DFT results

beta-Li3PO4, neutral missing O atom (site 1 of 3), 32-atom simulation cell
functional: GGA-PBE
calculated maximum gap around the Fermi energy: 4.569 eV
calculated HOMO-LUMO energy gap ΔEHL: 4.569 eV
lab value: undoped Li3PO4 (γ, Pnma): band gap = 8.0 eV (single crystal)